GaAl3AsBi3 (P3m1)
functional: DFT (LDA)
lowest optical phonon frequency at Γ (imaginary shown as negative): 30.49 cm-1

KIrSe2 (R-3m)
functional: DFT-HSE06
lowest optical phonon frequency at Γ (imaginary shown as negative): 96.71 cm-1

MgNbVO2F8 (Cm), uniaxial strain ∥ [100]: +3.6%, transverse dimensions constant
functional: HSE06+D3(BJ)
lowest optical phonon frequency at Γ (imaginary shown as negative): 55.08 cm-1

intermetallic Rh3In4 (R-3m)
functional: DFT-PBEsol
lowest optical phonon frequency at Γ (imaginary shown as negative): 78.64 cm-1
phonon-limited in-plane resistivity ρ_ab at 300 K: 9.885 μΩ cm
phonon-induced electrical resistivity in the c direction at 300 K: 17.51 μΩ cm
total EPC strength λ: 0.239
electronic MFP λ_e (T = 300 K): 12.20 nm

Ag2HgSiS3Se (Cm)
functional: DFT-HSE06
lowest optical phonon frequency at Γ (imaginary shown as negative): 26.47 cm-1

InAl2BAs4 (P3m1)
functional: GFN1-xTB (tight binding)
lowest optical phonon frequency at Γ (imaginary shown as negative): -40.37 cm-1

intermetallic HfTiAuCu (P4mm)
functional: DFT-PBEsol
lowest optical phonon frequency at Γ (imaginary shown as negative): 102.5 cm-1
phonon-limited in-plane resistivity ρ_ab at 300 K: 15.19 μΩ cm
phonon-induced electrical resistivity in the c direction at 300 K: 22.64 μΩ cm
total EPC strength λ: 0.272
electronic MFP λ_e (T = 300 K): 7.446 nm

BaAuO2 (P63/mmc), +3.38% shear strain between [0001] and [11-20]
functional: MACE-MPA-0 (machine-learned potential)
lowest optical phonon frequency at Γ (imaginary shown as negative): 26.53 cm-1